Computed values

## K2RbTlCd2Si2S8 (#16)
mBJ results
remark: doubtful
electron effective mass m*: 0.60 mₑ

## CdZn3S2Se2 (#8)
HSE06 results
electron effective mass m*: 0.15 mₑ

## In6Te2SeS12 (I4/m)
r2SCAN results
electron effective mass m*: 0.32 mₑ

## Mg2TaN3 (#12)
r2SCAN results
electron effective mass m*: 0.41 mₑ

## Ag2Zn2TeO6 (C2/m)
PBEsol results
electron effective mass m*: 0.48 mₑ

## Cs2In2As2O (#12)
LDA results
electron effective mass m*: 0.15 mₑ

## Sb2S3 (#2), 2D sheet, 1L nanosheet
HSE06+D3 results
electron effective mass m*: 0.61 mₑ

## Rb2TiCl4Br2 (#139)
LDA results
electron effective mass m*: 2.15 mₑ

## AlIn3Ge4O14 (#166)
TM results
electron effective mass m*: 0.21 mₑ

## Cs2PdTe2 (Pbam)
PBEsol results
electron effective mass m*: 0.57 mₑ

## BaCa2MgSi2O8 (#147)
LDA results
electron effective mass m*: 0.41 mₑ

## Al4SeS5 (#8)
r²SCAN+D3(BJ) results
electron effective mass m*: 0.57 mₑ